Relaxed structures from a DFT study of these cases, among others:
- tricarbonyl(cycloheptatriene)molybdenum adsorbed on a full inhibitor layer of butanethiol (bound by BuSH → C4H9S* + ½ H2; 6.1 per nm²) on bare W(110)
- the reaction Mo(cht)(CO)3 → C10H7MoO3* + H* (by C-H scission; Mo(cht)(CO)3 = tricarbonyl(cycloheptatriene)molybdenum) at a full inhibitor layer of butanethiol (bound by BuSH → C4H9S* + ½ H2; 6.1 per nm²) on bare W(110)
- the reaction [C4H9S]* + Mo(cht)(CO)3 → [C4H9S]Mo(cht)(CO)2* + CO (Mo(cht)(CO)3 = tricarbonyl(cycloheptatriene)molybdenum) at a full inhibitor layer of butanethiol (bound by BuSH → C4H9S* + ½ H2; 6.1 per nm²) on bare W(110)
- the reaction Mo(cht)(CO)3 → Mo(cht)(CO)2* + CO* (Mo(cht)(CO)3 = tricarbonyl(cycloheptatriene)molybdenum) at a full inhibitor layer of butanethiol (bound by BuSH → C4H9S* + ½ H2; 6.1 per nm²) on bare W(110)
- tricarbonyl(cycloheptatriene)molybdenum adsorbed on a full inhibitor layer of butanethiol (bound by BuSH → C4H9S* + ½ H2; 6.1 per nm²), less one molecule per cell, on bare W(110)
- the reaction Mo(cht)(CO)3 → C10H7MoO3* + H* (by C-H scission; Mo(cht)(CO)3 = tricarbonyl(cycloheptatriene)molybdenum) at a full inhibitor layer of butanethiol (bound by BuSH → C4H9S* + ½ H2; 6.1 per nm²), less one molecule per cell, on bare W(110)
- the reaction [C4H9S]* + Mo(cht)(CO)3 → [C4H9S]Mo(cht)(CO)2* + CO (Mo(cht)(CO)3 = tricarbonyl(cycloheptatriene)molybdenum) at a full inhibitor layer of butanethiol (bound by BuSH → C4H9S* + ½ H2; 6.1 per nm²), less one molecule per cell, on bare W(110)
- the reaction Mo(cht)(CO)3 → Mo(cht)(CO)2* + CO* (Mo(cht)(CO)3 = tricarbonyl(cycloheptatriene)molybdenum) at a full inhibitor layer of butanethiol (bound by BuSH → C4H9S* + ½ H2; 6.1 per nm²), less one molecule per cell, on bare W(110)

They can include metastable forms and reference structures, such as a clean host or a free molecule. Learned potentials proposed many of the starting structures, and made any amorphous part.

A slab (C42H80MoO3S8W84), relaxed in r2SCAN+rVV10 with the first 42 atoms held:
218
Lattice="12.9382 0 0 -5.9863 11.47 0 0 0 32.5" pbc="T T F"
W 3.862 0.273 6
W 11.586 0.819 6
W 6.373 1.365 6
W 1.159 1.912 6
W 8.883 2.458 6
W 3.669 3.004 6
W -1.545 3.55 6
W 6.179 4.096 6
W 0.965 4.643 6
W 8.69 5.189 6
W 3.476 5.735 6
W -1.738 6.281 6
W 5.986 6.827 6
W 0.772 7.374 6
W 8.497 7.92 6
W 3.283 8.466 6
W -1.931 9.012 6
W 5.793 9.558 6
W 0.579 10.104 6
W -4.635 10.651 6
W 3.09 11.197 6
W 0 0 8.235
W 7.724 0.546 8.235
W 2.51 1.092 8.235
W 10.235 1.639 8.235
W 5.021 2.185 8.235
W -0.193 2.731 8.235
W 7.531 3.277 8.235
W 2.317 3.823 8.235
W 10.042 4.37 8.235
W 4.828 4.916 8.235
W -0.386 5.462 8.235
W 7.338 6.008 8.235
W 2.124 6.554 8.235
W -3.09 7.101 8.235
W 4.635 7.647 8.235
W -0.579 8.193 8.235
W 7.145 8.739 8.235
W 1.931 9.285 8.235
W -3.283 9.832 8.235
W 4.441 10.378 8.235
W -0.772 10.924 8.235
W -1.758 6.299 10.434
W 0.539 10.127 10.415
W 3.081 11.199 10.428
W 3.864 0.29 10.487
W 11.575 0.815 10.534
W 6.373 1.384 10.466
W 1.145 1.891 10.523
W 8.886 2.463 10.471
W 3.667 3.001 10.468
W -1.526 3.543 10.483
W 6.174 4.083 10.476
W 0.96 4.64 10.471
W 8.698 5.179 10.451
W 3.474 5.734 10.502
W 5.993 6.825 10.458
W 0.767 7.356 10.458
W 8.485 7.924 10.46
W 3.307 8.443 10.46
W -1.935 9.01 10.463
W 5.798 9.566 10.503
W -4.641 10.644 10.481
W 1.849 9.229 12.476
W 7.754 0.551 12.646
W 2.548 1.07 12.635
W 10.069 4.422 12.647
W 4.899 4.89 12.611
W -0.397 5.481 12.588
W 7.33 6.003 12.626
W -3.094 7.116 12.644
W 7.118 8.735 12.643
W -3.308 9.834 12.644
W 10.265 1.604 12.654
W 7.626 3.3 12.696
W 2.411 3.751 12.671
W 2.12 6.51 12.746
W 4.611 7.593 12.723
W -0.615 8.224 12.691
W -0.784 10.864 12.656
W 5.097 2.128 12.759
W -0.117 2.84 12.786
W 4.347 10.273 12.813
W 6.945 11.458 12.849
C 2.903 8.677 14.188
O 3.275 7.388 14.415
S 11.88 1.463 14.499
S 4.034 3.571 14.527
S 0.738 4.666 14.548
S 6.263 0.859 14.616
S 6.593 7.264 14.558
C 5.252 10.065 14.566
S -4.215 11.056 14.563
S 9.069 3.511 14.683
S -1.868 7.442 14.712
Mo 1.765 10.311 14.815
H 4.613 5.795 15.405
H 3.408 1.201 15.453
H 0.22 8.411 15.618
H 6.498 2.982 15.684
O 5.581 9.882 15.677
C 2.453 0.833 15.826
H 1.74 1.659 15.816
C 4.611 4.799 15.844
H 9.292 5.612 15.837
H -1.551 9.551 15.84
H 7.675 8.972 15.89
H -1.146 4.387 15.993
H 7.648 4.968 16.012
H 8.508 7.396 15.979
C 7.547 7.901 16.033
C -2.201 8.702 16.044
H -3.225 9.045 15.955
C 2.948 11.344 15.977
C 6.562 1.976 16.084
H 5.64 4.52 16.068
C 8.709 4.717 16.056
H -0.479 6.002 16.081
C -0.227 4.948 16.166
C -0.916 1.818 16.333
H 7.602 1.774 16.313
H 1.888 6.88 16.293
C 0.971 8.784 16.306
H -0.057 2.479 16.393
H 11.111 2.398 16.482
O 9.421 0.61 16.731
H 4.015 7.836 16.655
H -0.219 10.466 16.793
H 2.838 5.34 16.855
C 1.837 7.746 16.949
C 0.7 9.949 17.034
C 3.711 4.728 17.058
C 2.588 0.168 17.188
H 4.769 2.343 17.193
H 3.333 3.711 17.207
H 5.774 7.969 17.202
C 3.208 8.247 17.248
H -2.429 11.142 17.248
H 5.409 11.388 17.152
H 0.152 0.237 17.341
C 5.687 1.765 17.3
C 6.791 7.592 17.301
H -4.139 10.837 17.287
H 5.386 0.722 17.397
C 12.107 0.704 17.36
H 8.71 3.074 17.449
H 10.196 3.969 17.381
C 9.113 4.087 17.377
H 6.72 6.509 17.422
H -0.934 7.585 17.372
C -1.937 8.019 17.379
H 0.941 3.681 17.511
C 0.435 4.651 17.497
H -2.625 7.169 17.468
H 1.204 5.39 17.697
H 1.35 7.447 17.893
H 1.487 1.68 18.235
H 4.789 6.219 18.162
C 3.459 9.164 18.194
H 3.213 1.894 18.322
C 4.404 5.214 18.327
C 1.251 10.28 18.324
C 2.428 1.138 18.355
H 7.413 9.301 18.431
H 4.495 9.41 18.412
H 6.762 3.219 18.451
H -1.272 3.876 18.534
H 5.271 4.575 18.523
H -1.19 5.619 18.529
C 7.417 8.209 18.545
H 7.361 1.589 18.621
C 6.442 2.182 18.561
C -0.585 4.713 18.633
C 8.701 4.885 18.609
H 7.623 5.074 18.574
H 9.172 5.872 18.581
H 8.464 7.909 18.614
C -2.058 8.894 18.622
H -1.351 9.724 18.551
C 11.806 1.274 18.75
H 10.862 1.827 18.699
H -3.05 9.34 18.673
C 2.443 9.922 18.873
H 0.634 10.948 18.918
H -0.364 1.996 19.04
H 2.721 6.006 19.421
C 3.491 5.241 19.541
C 2.449 0.449 19.712
H 2.989 4.282 19.692
H 4.801 11.074 19.666
C 11.681 0.204 19.826
C 5.648 2.034 19.849
H 4.734 2.631 19.83
C 6.699 7.817 19.831
H 5.644 8.098 19.802
H 2.687 10.345 19.844
H 6.552 10.998 19.829
H -4.31 11.15 19.774
C 9.046 4.19 19.92
H -0.755 7.716 19.892
C -1.773 8.115 19.899
H -2.58 11.431 19.896
H 5.357 0.995 20.021
H 8.581 3.204 19.977
H 10.122 4.048 20.025
C 0.044 4.678 20.018
H 6.746 6.736 19.988
H -2.46 7.271 20.015
H 0.673 3.793 20.146
H 0.671 5.554 20.193
H 4.049 5.478 20.449
H 2.276 1.162 20.521
H 6.236 2.359 20.71
H 7.152 8.299 20.7
H 11.609 0.653 20.819
H -0.721 4.658 20.796
H 8.704 4.773 20.779
H -1.875 8.749 20.782

A slab (C41H80MoO2S8W84), relaxed in r2SCAN+rVV10 with the first 42 atoms held:
216
Lattice="12.9382 0 0 -5.9863 11.47 0 0 0 32.5" pbc="T T F"
W 3.862 0.273 6
W 11.586 0.819 6
W 6.373 1.365 6
W 1.159 1.912 6
W 8.883 2.458 6
W 3.669 3.004 6
W -1.545 3.55 6
W 6.179 4.096 6
W 0.965 4.643 6
W 8.69 5.189 6
W 3.476 5.735 6
W -1.738 6.281 6
W 5.986 6.827 6
W 0.772 7.374 6
W 8.497 7.92 6
W 3.283 8.466 6
W -1.931 9.012 6
W 5.793 9.558 6
W 0.579 10.104 6
W -4.635 10.651 6
W 3.09 11.197 6
W 0 0 8.235
W 7.724 0.546 8.235
W 2.51 1.092 8.235
W 10.235 1.639 8.235
W 5.021 2.185 8.235
W -0.193 2.731 8.235
W 7.531 3.277 8.235
W 2.317 3.823 8.235
W 10.042 4.37 8.235
W 4.828 4.916 8.235
W -0.386 5.462 8.235
W 7.338 6.008 8.235
W 2.124 6.554 8.235
W -3.09 7.101 8.235
W 4.635 7.647 8.235
W -0.579 8.193 8.235
W 7.145 8.739 8.235
W 1.931 9.285 8.235
W -3.283 9.832 8.235
W 4.441 10.378 8.235
W -0.772 10.924 8.235
W -1.746 6.291 10.45
W 3.303 8.451 10.445
W 0.542 10.124 10.428
W 3.868 0.286 10.488
W 11.584 0.819 10.51
W 6.372 1.385 10.47
W 1.147 1.886 10.512
W 8.875 2.468 10.458
W 3.658 3.006 10.473
W -1.528 3.544 10.483
W 6.166 4.086 10.473
W 0.951 4.627 10.475
W 8.699 5.181 10.455
W 3.479 5.746 10.499
W 5.996 6.828 10.46
W 0.767 7.349 10.457
W 8.49 7.921 10.458
W -1.927 9.004 10.463
W 5.789 9.567 10.517
W -4.63 10.639 10.464
W 3.099 11.193 10.462
W 1.867 9.249 12.472
W 2.542 1.077 12.626
W 10.231 1.625 12.608
W 2.361 3.779 12.65
W 10.054 4.417 12.649
W 4.882 4.889 12.608
W -0.361 5.45 12.636
W 7.319 6.009 12.622
W -3.086 7.108 12.644
W 7.121 8.742 12.639
W -3.293 9.821 12.64
W 7.729 0.577 12.657
W 7.61 3.315 12.69
W 2.137 6.529 12.683
W -0.587 8.203 12.697
W -0.788 10.856 12.661
W 5.08 2.136 12.767
W -0.172 2.762 12.806
W 4.618 7.655 12.762
W 4.345 10.304 12.806
W 6.957 11.41 12.791
C 3.169 8.868 14.135
O 3.236 7.467 14.331
S 11.741 1.189 14.462
S 3.937 3.603 14.519
S 6.433 7.269 14.514
S -4.205 11.049 14.539
S 6.215 0.873 14.626
S 9.01 3.563 14.702
S 0.45 4.424 14.679
S -1.845 7.389 14.7
Mo 1.804 10.375 14.806
H 4.353 5.825 15.438
H 3.439 1.135 15.472
H 0.17 8.472 15.5
H 6.322 3.006 15.697
C 2.475 0.782 15.838
H 1.785 1.628 15.837
H 9.079 5.718 15.812
H 7.197 9.22 15.769
C 4.428 4.826 15.867
H 8.282 7.809 15.87
C 7.25 8.144 15.948
H -1.582 9.479 15.892
H -1.439 3.821 16.048
C 8.557 4.785 16.033
H 7.483 4.964 15.958
H -3.243 8.94 15.967
C 2.901 11.42 16.023
C 6.462 2.007 16.097
H 5.477 4.619 16.082
H -1.101 5.542 16.093
H 1.753 6.843 16.122
C -2.213 8.609 16.058
C -0.651 4.553 16.187
C 0.935 8.799 16.191
C 11.948 1.418 16.3
H 7.517 1.873 16.305
H -0.092 2.023 16.391
H 11.081 2.033 16.532
H 3.918 7.641 16.648
H -0.228 10.483 16.733
O 9.273 0.695 16.83
C 1.727 7.687 16.81
H 2.643 5.256 16.947
C 0.685 9.949 16.96
H 5.285 10.927 16.967
C 3.552 4.678 17.097
C 2.589 0.088 17.189
C 11.991 0.228 17.245
H 3.224 3.64 17.218
C 3.105 8.1 17.195
H -4.098 10.719 17.242
H 6.993 11.238 17.221
C 5.624 1.737 17.329
H 4.679 2.277 17.255
H 6.578 6.646 17.313
H -0.948 7.431 17.33
C 6.616 7.737 17.256
H 5.587 8.091 17.276
H -2.408 11.107 17.279
H 5.369 0.681 17.414
H 8.61 3.164 17.447
H 10.044 4.14 17.413
C 8.959 4.197 17.375
C -1.941 7.89 17.372
H 0.745 3.519 17.489
C 0.112 4.413 17.492
H -2.645 7.051 17.456
H 0.795 5.258 17.596
H 1.193 7.373 17.724
H 4.674 6.143 18.2
C 3.357 8.977 18.18
H 1.335 1.445 18.274
H 3.026 1.861 18.339
C 1.218 10.224 18.269
C 2.335 1.016 18.373
C 4.266 5.145 18.363
H 8.405 7.978 18.409
H 7.364 9.38 18.41
H 6.668 3.209 18.481
H 7.368 5.096 18.502
H 8.855 6.001 18.544
C 7.36 8.288 18.465
H 4.39 9.134 18.473
C 11.683 0.786 18.646
H 10.689 1.239 18.614
H 7.324 1.598 18.623
C 6.385 2.161 18.584
H -1.484 3.528 18.624
H 5.119 4.488 18.553
C 8.455 4.984 18.577
C -2.02 8.746 18.63
H -1.281 9.548 18.566
C -0.808 4.381 18.709
H -1.439 5.275 18.702
H -2.994 9.232 18.694
C 2.371 9.786 18.841
H -0.559 1.605 18.85
H 0.628 10.918 18.861
H 2.569 5.932 19.437
C 3.354 5.184 19.576
C 2.466 0.312 19.716
H 2.87 4.218 19.745
H 4.988 10.508 19.724
C 6.767 7.84 19.795
H 2.619 10.178 19.824
H -4.197 10.928 19.782
C 5.752 11.278 19.809
C 5.614 1.973 19.879
H 4.663 2.511 19.864
C 8.805 4.346 19.917
H 6.797 6.753 19.89
H -0.775 7.472 19.864
C -1.766 7.934 19.893
H 5.723 8.146 19.893
H 6.718 10.783 19.889
H -2.509 11.403 19.864
H 8.466 3.309 19.96
C -0.067 4.292 20.034
H -2.504 7.134 20.008
H 5.392 0.919 20.061
H 0.587 3.415 20.062
H 9.881 4.346 20.088
H 0.556 5.171 20.204
H 2.235 0.987 20.543
H 3.906 5.448 20.481
H 7.319 8.265 20.636
H 11.565 0.336 20.75
H 6.188 2.34 20.733
H 8.339 4.886 20.745
H -1.814 8.561 20.786
H -0.765 4.211 20.871
